WC run on Mg2Cd2Hg2Te3S3 (C2) (remark: doubtful: it includes the strain energy of another functional's geometry) finished: mixing energy relative to MgCdHgS3 and MgCdHgTe3 in the Imm2 structure = 19.10 meV atom⁻¹